r²SCAN+rVV10 run on polar orthorhombic (Pca21) HfO2 with Gd on 6.25% of the cation sites and compensating vacancies on 1.56% of the O sites, (111) film at +1% biaxial strain, one quasi-random Hf30Gd2O63 cell finished: mean interatomic distance from Gd to its bonded neighbors = 2.299 Å